Computed values

When AlGaSb2 (No. 160) is calculated with r²SCAN, the position of the strongest infrared absorption line is 316 cm-1, the maximum IR mode intensity is 281 km/mol per formula unit, the total IR intensity per unit volume is 5.43 km/mol per Å³, the fraction of the total IR intensity in the strongest line is 44 % and the frequency of the highest optical mode at q = 0 neglecting LO–TO splitting is 320 cm-1.
When LaO6SbTi (No. 149) is calculated with r²SCAN (remark: with a line 83% as strong at 293 cm⁻¹), the position of the strongest infrared absorption line is 405 cm-1.